oxygen vacancy near the a-SiO2/a-InGaZnO4 interface (model 2), 0.5 Å into the amorphous InGaZnO4 from interface 1 | DFT (r2SCAN) (remark: one site in one model; shallow levels aren't counted; includes a wider rearrangement of the stack; a lower structure may be missing) | charge state stable throughout the band gap of amorphous InGaZnO4: 2 e
near-interface oxygen vacancy in a-Al2O3/a-InGaZnO4, 5.1 Å into the amorphous Al2O3 from interface 1, at a site bonded to 4 Al | TASK (remark: one site in one model; shallow levels aren't counted; a nearby site is lower; a lower state of another sort isn't counted; a lower structure may be missing) | charge state stable throughout the band gap of amorphous InGaZnO4: 2 e